DFT results

Cs<sub>2</sub>SnBr<sub>4</sub>I<sub>2</sub> (I4/mmm) / PET-OMat-S+D3(BJ) (machine-learned potential) / G<sub>Hill</sub>: 5.74 GPa / VRH Young's modulus: 14.90 GPa / C11: 20.16 GPa / C12: 5.45 GPa / C13: 10.60 GPa / C33: 16.47 GPa